1. Ba2PbTiO6 (Fm-3m, cubic), temperature: 300: Boltzmann equation in PET-MAD, on a structure that the potential relaxed and DFT didn't mean lattice thermal conductivity at 300 K by the Boltzmann equation in a learned potential 4.21 W/(m K), lattice thermal conductivity in its best direction at 300 K by the Boltzmann equation in a learned potential 4.21 W/(m K), lattice thermal conductivity in its worst direction at 300 K by the Boltzmann equation in a learned potential 4.21 W/(m K), ratio of the best direction's lattice thermal conductivity to the worst's at 300 K by the Boltzmann equation in a learned potential 1.00, mean lattice thermal conductivity with one isotope of each element at 300 K by the Boltzmann equation in a learned potential 4.22 W/(m K), mean width of the phonons, as a share of their frequency, at 300 K by the Boltzmann equation in a learned potential 4.1 %
2. LiSc3B2O8 (C2/m, monoclinic), temperature: 300: Boltzmann equation in PET-MAD, on a structure that the potential relaxed and DFT didn't mean lattice thermal conductivity at 300 K by the Boltzmann equation in a learned potential 4.88 W/(m K), lattice thermal conductivity in its best direction at 300 K by the Boltzmann equation in a learned potential 5.94 W/(m K), lattice thermal conductivity in its worst direction at 300 K by the Boltzmann equation in a learned potential 3.98 W/(m K), ratio of the best direction's lattice thermal conductivity to the worst's at 300 K by the Boltzmann equation in a learned potential 1.49, mean lattice thermal conductivity with one isotope of each element at 300 K by the Boltzmann equation in a learned potential 4.93 W/(m K), mean width of the phonons, as a share of their frequency, at 300 K by the Boltzmann equation in a learned potential 3.6 %
3. CuAl2SiP3Se (Pmn21), temperature: 300: Boltzmann equation in PET-MAD, on a structure that the potential relaxed and DFT didn't mean lattice thermal conductivity at 300 K by the Boltzmann equation in a learned potential 11.12 W/(m K), lattice thermal conductivity in its best direction at 300 K by the Boltzmann equation in a learned potential 11.99 W/(m K), lattice thermal conductivity in its worst direction at 300 K by the Boltzmann equation in a learned potential 10.62 W/(m K), ratio of the best direction's lattice thermal conductivity to the worst's at 300 K by the Boltzmann equation in a learned potential 1.13, mean lattice thermal conductivity with one isotope of each element at 300 K by the Boltzmann equation in a learned potential 11.27 W/(m K), mean width of the phonons, as a share of their frequency, at 300 K by the Boltzmann equation in a learned potential 1.1 %
4. TlPb3Er7Te14 (R3, rhombohedral), temperature: 300: Boltzmann equation in PET-OMat, on a structure that the potential relaxed and DFT didn't mean lattice thermal conductivity at 300 K by the Boltzmann equation in a learned potential 0.56 W/(m K), lattice thermal conductivity in its best direction at 300 K by the Boltzmann equation in a learned potential 0.61 W/(m K), lattice thermal conductivity in its worst direction at 300 K by the Boltzmann equation in a learned potential 0.47 W/(m K), ratio of the best direction's lattice thermal conductivity to the worst's at 300 K by the Boltzmann equation in a learned potential 1.32, mean lattice thermal conductivity with one isotope of each element at 300 K by the Boltzmann equation in a learned potential 0.57 W/(m K), mean width of the phonons, as a share of their frequency, at 300 K by the Boltzmann equation in a learned potential 3.4 %
5. LiCu2VS4 (P-42m, tetragonal), temperature: 300: Boltzmann equation in PET-OMat (on a structure that the potential relaxed and DFT didn't) mean lattice thermal conductivity at 300 K by the Boltzmann equation in a learned potential 6.60 W/(m K), lattice thermal conductivity in its best direction at 300 K by the Boltzmann equation in a learned potential 8.50 W/(m K), lattice thermal conductivity in its worst direction at 300 K by the Boltzmann equation in a learned potential 2.60 W/(m K), ratio of the best direction's lattice thermal conductivity to the worst's at 300 K by the Boltzmann equation in a learned potential 3.28, mean lattice thermal conductivity with one isotope of each element at 300 K by the Boltzmann equation in a learned potential 6.60 W/(m K), mean width of the phonons, as a share of their frequency, at 300 K by the Boltzmann equation in a learned potential 2.3 %
6. caesium diuranate (C2/m, monoclinic), temperature: 300: Boltzmann equation in PET-OMat, on a structure that the potential relaxed and DFT didn't mean lattice thermal conductivity at 300 K by the Boltzmann equation in a learned potential 1.31 W/(m K), lattice thermal conductivity in its best direction at 300 K by the Boltzmann equation in a learned potential 1.85 W/(m K), lattice thermal conductivity in its worst direction at 300 K by the Boltzmann equation in a learned potential 0.67 W/(m K), ratio of the best direction's lattice thermal conductivity to the worst's at 300 K by the Boltzmann equation in a learned potential 2.76, mean lattice thermal conductivity with one isotope of each element at 300 K by the Boltzmann equation in a learned potential 1.31 W/(m K), mean width of the phonons, as a share of their frequency, at 300 K by the Boltzmann equation in a learned potential 4.2 %
7. CuGaGeS4 (I-4), temperature: 300: Boltzmann equation in PET-MAD, on a structure that the potential relaxed and DFT didn't mean lattice thermal conductivity at 300 K by the Boltzmann equation in a learned potential 11.01 W/(m K), lattice thermal conductivity in its best direction at 300 K by the Boltzmann equation in a learned potential 13.29 W/(m K), lattice thermal conductivity in its worst direction at 300 K by the Boltzmann equation in a learned potential 9.86 W/(m K), ratio of the best direction's lattice thermal conductivity to the worst's at 300 K by the Boltzmann equation in a learned potential 1.35, mean lattice thermal conductivity with one isotope of each element at 300 K by the Boltzmann equation in a learned potential 11.25 W/(m K), mean width of the phonons, as a share of their frequency, at 300 K by the Boltzmann equation in a learned potential 1.8 %
8. GaHfSe2S (P3m1), temperature: 300: Boltzmann equation in PET-MAD, on a structure that the potential relaxed and DFT didn't mean lattice thermal conductivity at 300 K by the Boltzmann equation in a learned potential 11.08 W/(m K), mean lattice thermal conductivity with one isotope of each element at 300 K by the Boltzmann equation in a learned potential 11.58 W/(m K), mean width of the phonons, as a share of their frequency, at 300 K by the Boltzmann equation in a learned potential 1.9 %, share of the lattice thermal conductivity that is tunnelling between modes at 300 K by the Boltzmann equation in a learned potential 1 %, share of the heat-carrying phonons' scattering that is by four-phonon collisions at 300 K by the Boltzmann equation in a learned potential 8 %, free path beyond which half of the heat is carried at 300 K by the Boltzmann equation in a learned potential 71.3 nm
9. yttrium digermanate (Fd-3m, cubic), temperature: 300, grain: 20: Boltzmann equation in PET-MAD, on a structure that the potential relaxed and DFT didn't mean lattice thermal conductivity at 300 K by the Boltzmann equation in a learned potential 7.88 W/(m K), lattice thermal conductivity in its best direction at 300 K by the Boltzmann equation in a learned potential 7.88 W/(m K), lattice thermal conductivity in its worst direction at 300 K by the Boltzmann equation in a learned potential 7.88 W/(m K), ratio of the best direction's lattice thermal conductivity to the worst's at 300 K by the Boltzmann equation in a learned potential 1.00, mean lattice thermal conductivity with one isotope of each element at 300 K by the Boltzmann equation in a learned potential 7.92 W/(m K), mean width of the phonons, as a share of their frequency, at 300 K by the Boltzmann equation in a learned potential 2.0 %
10. Rb2Pt3Se4 (Fmmm), temperature: 300: Boltzmann equation in PET-MAD, on a structure that the potential relaxed and DFT didn't mean lattice thermal conductivity at 300 K by the Boltzmann equation in a learned potential 0.78 W/(m K), lattice thermal conductivity in its best direction at 300 K by the Boltzmann equation in a learned potential 1.18 W/(m K), lattice thermal conductivity in its worst direction at 300 K by the Boltzmann equation in a learned potential 0.19 W/(m K), ratio of the best direction's lattice thermal conductivity to the worst's at 300 K by the Boltzmann equation in a learned potential 6.16, mean lattice thermal conductivity with one isotope of each element at 300 K by the Boltzmann equation in a learned potential 0.79 W/(m K), mean width of the phonons, as a share of their frequency, at 300 K by the Boltzmann equation in a learned potential 4.0 %
11. CsInC2O6 (R-3, rhombohedral), temperature: 300: Boltzmann equation in PET-MAD, on a structure that the potential relaxed and DFT didn't mean lattice thermal conductivity at 300 K by the Boltzmann equation in a learned potential 1.57 W/(m K), lattice thermal conductivity in its best direction at 300 K by the Boltzmann equation in a learned potential 1.84 W/(m K), lattice thermal conductivity in its worst direction at 300 K by the Boltzmann equation in a learned potential 1.01 W/(m K), ratio of the best direction's lattice thermal conductivity to the worst's at 300 K by the Boltzmann equation in a learned potential 1.82, mean lattice thermal conductivity with one isotope of each element at 300 K by the Boltzmann equation in a learned potential 1.58 W/(m K), mean width of the phonons, as a share of their frequency, at 300 K by the Boltzmann equation in a learned potential 3.9 %
12. Li2PtO2 (Immm), temperature: 300, grain: 20: Boltzmann equation in PET-MAD (on a structure that the potential relaxed and DFT didn't) mean lattice thermal conductivity at 300 K by the Boltzmann equation in a learned potential 12.40 W/(m K), lattice thermal conductivity in its best direction at 300 K by the Boltzmann equation in a learned potential 22.50 W/(m K), lattice thermal conductivity in its worst direction at 300 K by the Boltzmann equation in a learned potential 6.90 W/(m K), ratio of the best direction's lattice thermal conductivity to the worst's at 300 K by the Boltzmann equation in a learned potential 3.28, mean lattice thermal conductivity with one isotope of each element at 300 K by the Boltzmann equation in a learned potential 12.50 W/(m K), mean width of the phonons, as a share of their frequency, at 300 K by the Boltzmann equation in a learned potential 4.3 %
13. chalcopyrite cadmium silicon diarsenide (I-42d, tetragonal), temperature: 300, grain: 50: Boltzmann equation in PET-MAD (on a structure that the potential relaxed and DFT didn't) mean lattice thermal conductivity at 300 K by the Boltzmann equation in a learned potential 8.50 W/(m K), lattice thermal conductivity in its best direction at 300 K by the Boltzmann equation in a learned potential 8.80 W/(m K), lattice thermal conductivity in its worst direction at 300 K by the Boltzmann equation in a learned potential 8.10 W/(m K), ratio of the best direction's lattice thermal conductivity to the worst's at 300 K by the Boltzmann equation in a learned potential 1.08, mean lattice thermal conductivity with one isotope of each element at 300 K by the Boltzmann equation in a learned potential 8.70 W/(m K), mean width of the phonons, as a share of their frequency, at 300 K by the Boltzmann equation in a learned potential 0.9 %
14. Bi2GeO5 (Cmc21, orthorhombic), temperature: 300: Boltzmann equation in PET-MAD, on a structure that the potential relaxed and DFT didn't mean lattice thermal conductivity at 300 K by the Boltzmann equation in a learned potential 1.55 W/(m K), lattice thermal conductivity in its best direction at 300 K by the Boltzmann equation in a learned potential 1.93 W/(m K), lattice thermal conductivity in its worst direction at 300 K by the Boltzmann equation in a learned potential 1.28 W/(m K), ratio of the best direction's lattice thermal conductivity to the worst's at 300 K by the Boltzmann equation in a learned potential 1.50, mean lattice thermal conductivity with one isotope of each element at 300 K by the Boltzmann equation in a learned potential 1.56 W/(m K), mean width of the phonons, as a share of their frequency, at 300 K by the Boltzmann equation in a learned potential 4.3 %
15. ZnSc2S4 (Fd-3m, cubic), temperature: 300, grain: 50: Boltzmann equation in PET-MAD, on a structure that the potential relaxed and DFT didn't mean lattice thermal conductivity at 300 K by the Boltzmann equation in a learned potential 9.80 W/(m K), lattice thermal conductivity in its best direction at 300 K by the Boltzmann equation in a learned potential 9.80 W/(m K), lattice thermal conductivity in its worst direction at 300 K by the Boltzmann equation in a learned potential 9.80 W/(m K), ratio of the best direction's lattice thermal conductivity to the worst's at 300 K by the Boltzmann equation in a learned potential 1.00, mean lattice thermal conductivity with one isotope of each element at 300 K by the Boltzmann equation in a learned potential 9.89 W/(m K), mean width of the phonons, as a share of their frequency, at 300 K by the Boltzmann equation in a learned potential 1.4 %
16. LiTaS2 (P63/mmc, hexagonal), temperature: 300: Boltzmann equation in PET-MAD, on a structure that the potential relaxed and DFT didn't mean lattice thermal conductivity at 300 K by the Boltzmann equation in a learned potential 5.29 W/(m K), lattice thermal conductivity in its best direction at 300 K by the Boltzmann equation in a learned potential 6.90 W/(m K), lattice thermal conductivity in its worst direction at 300 K by the Boltzmann equation in a learned potential 2.06 W/(m K), ratio of the best direction's lattice thermal conductivity to the worst's at 300 K by the Boltzmann equation in a learned potential 3.35, mean lattice thermal conductivity with one isotope of each element at 300 K by the Boltzmann equation in a learned potential 5.31 W/(m K), mean width of the phonons, as a share of their frequency, at 300 K by the Boltzmann equation in a learned potential 3.0 %
17. lanthanum sulfobromide (P21/c, monoclinic), temperature: 300: Boltzmann equation in PET-MAD, on a structure that the potential relaxed and DFT didn't mean lattice thermal conductivity at 300 K by the Boltzmann equation in a learned potential 1.52 W/(m K), lattice thermal conductivity in its best direction at 300 K by the Boltzmann equation in a learned potential 1.75 W/(m K), lattice thermal conductivity in its worst direction at 300 K by the Boltzmann equation in a learned potential 1.19 W/(m K), ratio of the best direction's lattice thermal conductivity to the worst's at 300 K by the Boltzmann equation in a learned potential 1.47, mean lattice thermal conductivity with one isotope of each element at 300 K by the Boltzmann equation in a learned potential 1.53 W/(m K), mean width of the phonons, as a share of their frequency, at 300 K by the Boltzmann equation in a learned potential 2.6 %
18. KP2N3F2 (Fdd2, orthorhombic), temperature: 300: Boltzmann equation in PET-MAD, on a structure that the potential relaxed and DFT didn't mean lattice thermal conductivity at 300 K by the Boltzmann equation in a learned potential 2.13 W/(m K), lattice thermal conductivity in its best direction at 300 K by the Boltzmann equation in a learned potential 2.83 W/(m K), lattice thermal conductivity in its worst direction at 300 K by the Boltzmann equation in a learned potential 1.46 W/(m K), ratio of the best direction's lattice thermal conductivity to the worst's at 300 K by the Boltzmann equation in a learned potential 1.94, mean lattice thermal conductivity with one isotope of each element at 300 K by the Boltzmann equation in a learned potential 2.13 W/(m K), mean width of the phonons, as a share of their frequency, at 300 K by the Boltzmann equation in a learned potential 2.9 %
19. LaThN2Br (P3m1, trigonal), temperature: 300: Boltzmann equation in PET-MAD, on a structure that the potential relaxed and DFT didn't mean lattice thermal conductivity at 300 K by the Boltzmann equation in a learned potential 7.84 W/(m K), lattice thermal conductivity in its best direction at 300 K by the Boltzmann equation in a learned potential 10.59 W/(m K), lattice thermal conductivity in its worst direction at 300 K by the Boltzmann equation in a learned potential 2.33 W/(m K), ratio of the best direction's lattice thermal conductivity to the worst's at 300 K by the Boltzmann equation in a learned potential 4.55, mean lattice thermal conductivity with one isotope of each element at 300 K by the Boltzmann equation in a learned potential 7.90 W/(m K), mean width of the phonons, as a share of their frequency, at 300 K by the Boltzmann equation in a learned potential 1.1 %
20. KNi2AlO6 (C2/m), temperature: 300: Boltzmann equation in PET-OMat, on a structure that the potential relaxed and DFT didn't mean lattice thermal conductivity at 300 K by the Boltzmann equation in a learned potential 13.41 W/(m K), lattice thermal conductivity in its best direction at 300 K by the Boltzmann equation in a learned potential 20.07 W/(m K), lattice thermal conductivity in its worst direction at 300 K by the Boltzmann equation in a learned potential 1.01 W/(m K), ratio of the best direction's lattice thermal conductivity to the worst's at 300 K by the Boltzmann equation in a learned potential 19.85, mean lattice thermal conductivity with one isotope of each element at 300 K by the Boltzmann equation in a learned potential 14.02 W/(m K), mean width of the phonons, as a share of their frequency, at 300 K by the Boltzmann equation in a learned potential 1.5 %
21. perovskite NaSbO3 (Pnma), temperature: 300: Boltzmann equation in PET-MAD, on a structure that the potential relaxed and DFT didn't mean lattice thermal conductivity at 300 K by the Boltzmann equation in a learned potential 8.26 W/(m K), lattice thermal conductivity in its best direction at 300 K by the Boltzmann equation in a learned potential 8.87 W/(m K), lattice thermal conductivity in its worst direction at 300 K by the Boltzmann equation in a learned potential 7.73 W/(m K), ratio of the best direction's lattice thermal conductivity to the worst's at 300 K by the Boltzmann equation in a learned potential 1.15, mean lattice thermal conductivity with one isotope of each element at 300 K by the Boltzmann equation in a learned potential 8.28 W/(m K), mean width of the phonons, as a share of their frequency, at 300 K by the Boltzmann equation in a learned potential 1.5 %
22. CsBaBi (P63/mmc, hexagonal), temperature: 300: Boltzmann equation in PET-MAD, on a structure that the potential relaxed and DFT didn't mean lattice thermal conductivity at 300 K by the Boltzmann equation in a learned potential 1.15 W/(m K), lattice thermal conductivity in its best direction at 300 K by the Boltzmann equation in a learned potential 1.25 W/(m K), lattice thermal conductivity in its worst direction at 300 K by the Boltzmann equation in a learned potential 1.11 W/(m K), ratio of the best direction's lattice thermal conductivity to the worst's at 300 K by the Boltzmann equation in a learned potential 1.12, mean lattice thermal conductivity with one isotope of each element at 300 K by the Boltzmann equation in a learned potential 1.15 W/(m K), mean width of the phonons, as a share of their frequency, at 300 K by the Boltzmann equation in a learned potential 2.4 %
23. Ca2AgReO6 (P21/c, monoclinic), temperature: 300: Boltzmann equation in PET-OMAD, on a structure that the potential relaxed and DFT didn't mean lattice thermal conductivity at 300 K by the Boltzmann equation in a learned potential 1.10 W/(m K), lattice thermal conductivity in its best direction at 300 K by the Boltzmann equation in a learned potential 1.30 W/(m K), lattice thermal conductivity in its worst direction at 300 K by the Boltzmann equation in a learned potential 0.98 W/(m K), ratio of the best direction's lattice thermal conductivity to the worst's at 300 K by the Boltzmann equation in a learned potential 1.32, mean lattice thermal conductivity with one isotope of each element at 300 K by the Boltzmann equation in a learned potential 1.11 W/(m K), mean width of the phonons, as a share of their frequency, at 300 K by the Boltzmann equation in a learned potential 7.9 %
24. Hg3Cd3Sb2Br6 (P-3m1, trigonal), temperature: 300: Boltzmann equation in PET-MAD, on a structure that the potential relaxed and DFT didn't mean lattice thermal conductivity at 300 K by the Boltzmann equation in a learned potential 0.67 W/(m K), lattice thermal conductivity in its best direction at 300 K by the Boltzmann equation in a learned potential 0.75 W/(m K), lattice thermal conductivity in its worst direction at 300 K by the Boltzmann equation in a learned potential 0.49 W/(m K), ratio of the best direction's lattice thermal conductivity to the worst's at 300 K by the Boltzmann equation in a learned potential 1.52, mean lattice thermal conductivity with one isotope of each element at 300 K by the Boltzmann equation in a learned potential 0.67 W/(m K), mean width of the phonons, as a share of their frequency, at 300 K by the Boltzmann equation in a learned potential 4.9 %
25. MgCdTe2O6 (P21/c), temperature: 300: Boltzmann equation in PET-MAD, on a structure that the potential relaxed and DFT didn't mean lattice thermal conductivity at 300 K by the Boltzmann equation in a learned potential 3.25 W/(m K), lattice thermal conductivity in its best direction at 300 K by the Boltzmann equation in a learned potential 3.62 W/(m K), lattice thermal conductivity in its worst direction at 300 K by the Boltzmann equation in a learned potential 3.01 W/(m K), ratio of the best direction's lattice thermal conductivity to the worst's at 300 K by the Boltzmann equation in a learned potential 1.20, mean lattice thermal conductivity with one isotope of each element at 300 K by the Boltzmann equation in a learned potential 3.28 W/(m K), mean width of the phonons, as a share of their frequency, at 300 K by the Boltzmann equation in a learned potential 2.8 %
26. Li2MgCl4 (R-3, rhombohedral), temperature: 300: Boltzmann equation in PET-MAD, on a structure that the potential relaxed and DFT didn't mean lattice thermal conductivity at 300 K by the Boltzmann equation in a learned potential 0.65 W/(m K), lattice thermal conductivity in its best direction at 300 K by the Boltzmann equation in a learned potential 0.84 W/(m K), lattice thermal conductivity in its worst direction at 300 K by the Boltzmann equation in a learned potential 0.55 W/(m K), ratio of the best direction's lattice thermal conductivity to the worst's at 300 K by the Boltzmann equation in a learned potential 1.53, mean lattice thermal conductivity with one isotope of each element at 300 K by the Boltzmann equation in a learned potential 0.65 W/(m K), mean width of the phonons, as a share of their frequency, at 300 K by the Boltzmann equation in a learned potential 6.8 %
27. La2Ac4O6Te3 (I4/mmm, tetragonal), temperature: 300: Boltzmann equation in PET-MAD, on a structure that the potential relaxed and DFT didn't mean lattice thermal conductivity at 300 K by the Boltzmann equation in a learned potential 8.11 W/(m K), mean lattice thermal conductivity with one isotope of each element at 300 K by the Boltzmann equation in a learned potential 8.33 W/(m K), mean width of the phonons, as a share of their frequency, at 300 K by the Boltzmann equation in a learned potential 1.2 %, share of the lattice thermal conductivity that is tunnelling between modes at 300 K by the Boltzmann equation in a learned potential 2 %, share of the heat-carrying phonons' scattering that is by four-phonon collisions at 300 K by the Boltzmann equation in a learned potential 10 %, free path beyond which half of the heat is carried at 300 K by the Boltzmann equation in a learned potential 38.2 nm
28. LiCaCl3 (C2/c, monoclinic), temperature: 300: Boltzmann equation in PET-MAD, on a structure that the potential relaxed and DFT didn't mean lattice thermal conductivity at 300 K by the Boltzmann equation in a learned potential 0.99 W/(m K), lattice thermal conductivity in its best direction at 300 K by the Boltzmann equation in a learned potential 1.35 W/(m K), lattice thermal conductivity in its worst direction at 300 K by the Boltzmann equation in a learned potential 0.70 W/(m K), ratio of the best direction's lattice thermal conductivity to the worst's at 300 K by the Boltzmann equation in a learned potential 1.93, mean lattice thermal conductivity with one isotope of each element at 300 K by the Boltzmann equation in a learned potential 1.00 W/(m K), mean width of the phonons, as a share of their frequency, at 300 K by the Boltzmann equation in a learned potential 5.2 %
29. ordered K1.5Na1.5Sb (P21/m, monoclinic), temperature: 300: Boltzmann equation in PET-MAD, on a structure that the potential relaxed and DFT didn't mean lattice thermal conductivity at 300 K by the Boltzmann equation in a learned potential 0.62 W/(m K), lattice thermal conductivity in its best direction at 300 K by the Boltzmann equation in a learned potential 0.75 W/(m K), lattice thermal conductivity in its worst direction at 300 K by the Boltzmann equation in a learned potential 0.50 W/(m K), ratio of the best direction's lattice thermal conductivity to the worst's at 300 K by the Boltzmann equation in a learned potential 1.49, mean lattice thermal conductivity with one isotope of each element at 300 K by the Boltzmann equation in a learned potential 0.62 W/(m K), mean width of the phonons, as a share of their frequency, at 300 K by the Boltzmann equation in a learned potential 5.7 %